DFT results

crystal  case  functional  remark  result
pseudomorphic Ir film on V(110)  -  r2SCAN+rVV10  this method missed its lab check on wetting; the slab's magnetism may be an artefact  differential formation energy per atom of monolayer 2 (reference: unstrained bulk metal) 0.68 eV; differential formation energy per atom of monolayer 3 (reference: unstrained bulk metal) 0.45 eV; burial energy per atom of the first monolayer, below the substrate's top layer 0.35 eV
amorphous InGaZnO₄ surface at a coverage of 6.9 OH per nm²  Si atom (in H8NSi3; bonded to 2 H and N, and to O of the surface) of reacted trisilylamine (split into H8NSi3 (on O) and H (on Ga)), at a coverage of 0.86/nm²  PBEsol ΔSCF on r2SCAN+rVV10 geometries  its lab check passed, but had no case like this; one small patch, and a learned potential made the glass; the surface is metastable, as it has a lower form; other products may be lower  Si 2p3/2 XPS binding energy referred to the vacuum level of the surface before adsorption and calibrated to a single measured peak 106.08 eV
(101) face of α-cristobalite (SiO₂) bearing 4.9 single silanols (≡Si–OH) per square nanometre  reaction O-SiH2(NEt2)* + OH → O-SiH(NEt2)* + H2O (hydrogen abstraction by a radical; following O-H* + SiH2(NEt2)2 → O-SiH2(NEt2)* + HNEt2; the grafted Si is bonded to one O of the surface), periodic cell with a 1.63 nm² cross section  HSE06-D3(BJ)//r2SCAN+rVV10 with a CCSD(T) cluster correction  not checked against measurements  energy of reaction ΔEr (reactants and products both separated) -1.11 eV; ΔE_rxn from separated reactants to products still adsorbed on the surface -1.67 eV; desorption energy of the gas-phase product 0.57 eV
decomposition of surface-bound RhCl(CO)₂ to surface-bound Rh(CO)₂ and Cl on Rh(111) with 9.9 coadsorbed O atoms per nm²  simulation cell of 1.01 nm² in the surface plane  r2SCAN+rVV10//rev-vdW-DF2  this method puts whole depositions too far uphill; the layer rearranges into a higher form than its reference, and a lower one may exist; the search may have missed a lower arrangement of the layer; the slab's lower magnetic state isn't used  energy change of the surface reaction, each species adsorbed on its own 0.54 eV